Formula, Case, Functional, Remark, Nuclear quadrupole coupling constant C_Q of ⁶⁷Zn [MHz]
InGaZnO4 quenched into the amorphous state at 270 K ps⁻¹, "Zn atom (bonded to 5 O at 1.97 to 2.43 Å), defect-free, quenched sample 7", r2SCAN with semicore states, such values missed their lab check; a learned potential made the glass, 19.2